According to PBEsol + Kubo-Greenwood, a random distribution of interstitial oxygen in RhSi (rhodium silicide) (Pnma) (mean over directions with stationary atoms, 3.0 defects for every 100 sites of the host lattice) (remark: not checked against measurements; may be somewhat high, as the method gives the perfect crystal a resistivity too; the host has few or slow carriers, so it may be off severalfold; many defects may have changed form on relaxing) has a ρ0 of 169 μΩ·cm and a ρ_res/c (c = defect concentration) of 56 μΩ cm per % of sites.
At the ωB97M-V//r²SCAN+rVV10 level, the reaction Al* + 3 F* + 3 Hhfac(g) → Al vacancy + Al(hfac)3(g) + 3 HF(g) at a top Al atom (originally bonded to 5 F) on α-AlF3(11-20) (1.39 nm² cell) (remark: r2SCAN+rVV10 missed its lab check on which materials etch) shows an overall ΔE per removed atom of 2.47 eV.
At the DFT-LDA level, wurtzite ZnO ((0001) film at +3% biaxial strain, uniform polarization reversal through the layered hexagonal structure) shows a Ps = ΔP/2 along the c axis of 75.0 μC/cm2.
At the r²SCAN with HSE06 band edges level, Mn on Ge's site in GeSi3 (P-4m2) (an ordered alloy, in the growth that favours it most, with chemical potentials relative to the elements of -0.83 eV for Mn and 0 eV for Ge) (remark: not checked against measurements) shows an E_f(q = +1, EF = E_VBM) of 2.51 eV, an E_f(q = 0, EF = E_VBM) of 2.69 eV, an E_f(q = -1, EF = E_VBM) of 3.38 eV, an E_f(q = -2, EF = E_VBM) of 4.69 eV and a defect formation enthalpy with the Fermi energy at midgap of 2.69 eV.
According to HSE06 on r²SCAN geometries, an O atom (bonded to 4 In; to 3 In without the defect; 2.83 Å from the defect) at an O vacancy holding two H (charge 0; as two H on metals; the missing O was bonded to 4 In; nearest metals In at 2.0 Å, In at 2.1 Å, In at 2.9 Å, In at 3.2 Å and In at 3.6 Å) in non-crystalline In₂O₃ (remark: such values missed their lab check; a learned potential made the glass; the structure isn't a minimum in HSE06) has a C_Q (e²qQ/h) of ¹⁷O of 3.71 MHz.
According to r²SCAN + dilute-defect thermodynamics, MoAl₅ (R3̄c) (off-stoichiometric, +0.2 at.% Al) (remark: this method missed its lab check on diffusion in compounds; uses lower magnetic states in which it wasn't relaxed) has an effective activation energy for diffusion in the basal plane via the Al antisite-vacancy pair at 300 °C (formation + migration) of 4.25 eV.
At the r²SCAN+rVV10 level, a free-standing (01-12) film of 8 cation layers cut from α (corundum, R-3c) Ga2O3 (indexed on a 5.0 × 5.0 × 13.4 Å cell, bare) (remark: the same calculation in HSE06 missed its lab check; the k-mesh can miss a band edge) shows an IP (bulk VBM, average of both sides) of 7.30 eV.
According to PBEsol + Boltzmann transport with a constant mean free path, cubic antiperovskite AuCa₃N (r2SCAN-relaxed structure) (remark: the same calculation in r2SCAN missed its lab check; the mean Hall coefficient's sign depends on the scattering that is assumed) has an initial slope dρ_H/dB of the ordinary Hall resistivity at 295 K (negative if electron-like) of -1.52 ×10⁻¹⁰ m³/C.
At the r2SCAN meta-GGA level, the 18 non-hydroxyl O atoms (those within 4 Å of the defect) at an O vacancy holding two H (charge +2; as one H on metal and a hydroxyl; the missing O was bonded to 2 In and 1 Ga; nearest metals Ga at 1.8 Å, In at 2.4 Å, Zn at 2.9 Å, In at 3.0 Å and In at 3.7 Å) in amorphous InGaZnO4 (cooled at 270 K/ps) (remark: not checked against measurements; a learned potential made the glass; without the cell's charged background, about 0.2 eV higher per unit of positive charge) shows a mean O 1s binding energy shift in the initial-state approximation, relative to the same atoms without the defect of 0.11 eV.
At the a collision-limit estimate on PBE0-D3(BJ) level, the gas-phase reaction Cu(hfac)2(thf) → Cu(hfac)2 + THF (hfac: hexafluoroacetylacetonato, thf: tetrahydrofuran) (remark: not checked against measurements) shows a common logarithm of an upper bound on the high-pressure-limit rate constant in s⁻¹ at 200 °C of 12.5.
At the HSE06-D3(BJ)//r²SCAN+rVV10 level, the reaction SiH2Cl2(g) → SiH2Cl* + Cl* (dissociative adsorption; the two halves go to facing atoms of two dimer rows) at whichever two nearby dimer atoms give the lowest path (bare Si and bare Si) on clean Si(001)-(2×1) under +3.0% biaxial strain (surface cell area 2.51 nm²) (remark: not checked against measurements; a bare dimer is flat rather than buckled in some state; its electronic state is in doubt; on this stretched face a flat dimer may be lower) shows an energy of the product relative to the separated reactants of -2.34 eV.
At the r²SCAN-D4//ωB97X-D3(BJ) level, gaseous AsOCl (name: chlorooxoarsenic) (remark: not checked against measurements) shows a vertical IE of 10.84 eV, an AIE of 10.61 eV, an EA_vert of 1.45 eV, an EA_ad of 1.78 eV and a vertical detachment energy of the anion of 1.94 eV.
At the HSE06-D3(BJ)//r²SCAN+rVV10 level, the ligand transfer F* + SiCl2(CH3)2 → Cl* + SiFCl(CH3)2, which hands Cl to a top Zr atom (originally bonded to 5 F and 3 O) on fluorinated monoclinic ZrO2(-111), with 18.0 F per nm² (1.33 nm² cell) (remark: r2SCAN+rVV10 missed its lab check on barriers; the product has a lower form; the starting site has a lower form; the surface is metastable, as it has a lower form) shows an overall barrier height with desorption, max(Ej − Ei) for state j after state i of 1.41 eV.
At the r²SCAN+rVV10 level, the reaction HfCl4 → HfCl3* + Cl* at a full inhibitor layer of hexanethiol (bound by HexSH → C6H13S* + ½ H2; 6.1 per nm²), less one molecule per cell, on bare W(110) (1.48 nm² cell) (remark: not checked against measurements; from a constrained structure, not a true saddle; the inhibitors move aside, over an unknown barrier; the reference layer relaxed to a lower form; the top may be a constrained point on the way into the layer) shows an energy of the transition state with respect to the separated reactants of 1.13 eV and an increase in TS energy caused by the inhibitor, relative to the uninhibited surface, each at its best site of 4.15 eV.
According to B3LYP-D4/C-PCM, the intermediate in the aqueous cleavage of the Si-O bond of SiH2(OSiH3)-OSiH3 (a cluster model of hydrogen silsesquioxane) by OH⁻ (3 further explicit waters, etchant at 1 mol/L, associative path; at this point: adduct) has a Si–O distance to the leaving group of 1.808 Å.
According to CCSD(T)//PBE0-D3(BJ), the gas-phase reaction Zr(NHtBu)(NMe2)3 → Zr(NH2)(NMe2)3 + Me2C=CH2 (remark: not checked against measurements) has a ΔrH(298 K) of 72.4 kJ/mol.